* CaO2 (space group C2/c), (111) facet, top layer O, then Ca, O and O, from the bulk band edges: r²SCAN electron affinity 0.94 eV